{"formula": "COTe", "sg": "R3m", "case": "under 0.5 GPa", "xc": "HISS", "calculated bandgap [eV]": 3.98}
{"formula": "Ta2TiSi2C5", "sg": "P3m1", "case": "ordering with P3m1 symmetry, 30% of pairs unlike", "xc": "r2SCAN", "density [g/cc]": 7.033, "avg. NN distance r_NN [Å]": 1.974, "lattice constant a [Å]": 3.236, "c-axis lattice parameter [Å]": 27.39}
{"formula": "WMo5N3", "sg": "P3m1", "case": "+3% biaxial strain in the (0001) plane", "xc": "PBEsol", "D(E) averaged from about 0.2 eV below to about 0.2 eV above E_F [states/eV per atom]": 0.622, "strain energy [meV per atom]": 31.69, "average in-plane stress (σ_xx + σ_yy)/2 (tensile > 0) [GPa]": 12.85}
{"formula": "ordered Mg0.5Cd0.5S0.25Se0.75", "sg": "P3m1", "xc": "GLLB-SC", "effective mass of electrons [m₀]": 0.20}